Computed values

r2SCAN+rVV10 gives Nb3V2Te4 (space group Cm) a total magnetic moment per atom of 0.0 μB per atom.

DFT-r2SCAN gives Y2CdGa3Ge (space group Cmmm) a volume of 21 Å3/atom.

r2SCAN+rVV10, against HSE06's band edges predicts that interstitial H in NbTeSI2 (space group P-1) has a donor ionisation energy (EC − ED) of 1.13 eV, an acceptor ionization energy ΔEA from the valence band edge of 0.74 eV and an ionization energy of the deepest defect level, measured from the nearer band edge of 0.74 eV.

DFT-r2SCAN predicts that the (0 0 1) La3Tl2 surface (space group P4/mbm) has a r2SCAN molecular adsorption energy of CH4 of -0.11 eV.

DFT-r2SCAN gives Lu2In4O9 (space group P6_3cm) a volume of 13 Å3/atom.

DFT-r2SCAN predicts that KPt2Sn (space group Pmmn) has a volume of 27 Å3/atom.

DFT-r2SCAN predicts that the (1 2 0) IrSiAs surface (space group Pmn2_1) has a surface formation energy of 1.7 J m-2.

DFT-r2SCAN predicts that Sr32RhSn16 (space group I4mm) has a ΔEf of -0.7 eV per atom.

DFT-r2SCAN predicts that the (3 3 1) Li2PdSn surface (space group F-43m) has a surface formation energy of 0.9 J m-2.

DFT-r2SCAN gives Lu3Bi(BO3)4 (space group R3) an elastic shear modulus of 44 GPa and a Young's modulus of 116 GPa.

DFT-r2SCAN predicts that ZnGeN2 (space group Pca2_1) has a total magnetic moment per atom of 0.0 μB per atom.

DFT-HSE06 gives Sc2O2(SeO3) (space group P2_1/c) a calculated direct gap Eg^dir of 5.88 eV and a calculated band-gap energy (incl. SOC) of 5.82 eV.

r2SCAN+rVV10 predicts that K2TiO3 (space group Cmcm) has a B0 of 65 GPa.

the study of adsorption in HSE06+D4 (starting from r2SCAN's structures) predicts that the (0 1 2) Ni3IrGe4 surface (space group P2_1/m) has a ΔE_H* (HSE06+D4) of -0.48 eV, a ΔE_S* (HSE06+D4) of -1.10 eV and a HSE06-D4 adsorption energy of H relative to that of S of 0.63 eV.

DFT-HSE06 predicts that BiVWO7 (space group P2_1) has a calculated band gap of 2.6 eV.

DFT-r2SCAN predicts that the (1 1 0) ScCoGa surface (space group Pnma) has a surface formation energy of 1.7 J m-2.

r2SCAN+rVV10 predicts that AgCd2InS4 (space group Cmmm) has a B0 of 83 GPa.

DFT-r2SCAN gives LaPd2Pb (space group Fm-3m) a ΔEf of -0.7 eV per atom.

r2SCAN+U gives La2MgNiO6 (space group R-3) a ΔEf of -2.8 eV per atom.

DFT-r2SCAN predicts that Ru2Ir3ZnAlSi3 (space group C2/m) has a volume of 13 Å3/atom.

r2SCAN+rVV10 predicts that the (0 1 0) ordered Hf0.25Ti0.75O2 surface (space group P2/c) has a surface formation energy of 1.2 J m-2.

DFT-r2SCAN predicts that La12OCl34 (space group Pm) has a calculated band gap of 4.2 eV.

r2SCAN+rVV10 gives Cs3BiSe4 (space group Pnma) a ΔEf of -1.0 eV per atom.

B3LYP gives chalcopyrite BeSiAs2 a calculated band gap of 2.3 eV.

DFT-r2SCAN predicts that HoCo2In (space group Pmma) (remark: 4f moments left out; the magnetic order is undecided) has a site magnetic moment (max.) of 1.89 μB, a volume magnetization μ0M of 0.00 T, a spin polarization ratio at the Fermi energy (absolute value) of 0.00 % and an energy gain of the FM state over the most stable alternative spin configuration of -2 meV per magnetic atom.

DFT-r2SCAN predicts that GaTi2GeTe2 (space group P-4m2) has a total magnetic moment per atom of 0.0 μB per atom.

r2SCAN+rVV10 predicts that GaMoTe2Se (space group R3m) has a ΔEf of -0.4 eV per atom.

DFT-r2SCAN gives RbAlAs2S5 (space group P1) a total magnetic moment per atom of 0.0 μB per atom.

DFT-r2SCAN gives ScHfN2 (space group P-3m1) a ΔEf of -1.8 eV per atom.

PBEsol, Reuss's bound at 300 K gives Ti10SiSb5 (space group I422) a Reuss-averaged bulk modulus at 300 K (PBEsol) of 122.9 GPa.

DFT-r2SCAN gives Cu4TaW3O16 (space group P1) (remark: the magnetic order is undecided) a total magnetic moment per atom of 0.0 μB per atom.

DFT-r2SCAN gives NdMnGe (space group P4/nmm) a ρ_calc of 6.94 g cm⁻³, a ΔE vs. competing phases of -33 meV/atom and a D(EF) of 0.08 per eV per atom.